DFT results

Q: What does RPBE on r2SCAN+rVV10 geometries give for one Sb atom on free-standing graphene with a 21.8° tilt boundary of pentagons and heptagons (remark: not checked against measurements; assumes that the spin changes freely)?
A: The permeation barrier across the sheet, referenced to the landing site is 7.55 eV.